Co1 Ni1 Pt2 Si4 (Pm), (001) in-plane biaxial strain of +3%; r2SCAN; DOS within ~0.2 eV of EF: 0.292 states/eV per atom
Al1 Mn3 (I4/mmm); PBE; DOS within ~0.2 eV of EF: 0.951 states/eV per atom; Fermi-surface average of vF: 2.570 10⁵ m/s; electron spin polarization in an energy window around EF: -49.21 %; largest local magnetic moment (spin contribution): 2.537 μ_B
Fe2 Ni1 Pt1 (P2/m); WC; DOS within ~0.2 eV of EF: 0.892 states/eV per atom; electron spin polarization in an energy window around EF: -60.68 %; largest local magnetic moment (spin contribution): 2.868 μ_B
La1 Lu1 Te6, nanosheet, strained -1.2% along both in-plane axes; PBE; DOS within ~0.2 eV of EF: 0.257 states/eV per atom; strain energy: 3.348 meV/atom; avg. in-plane σ2D (tension > 0): -2.078 N/m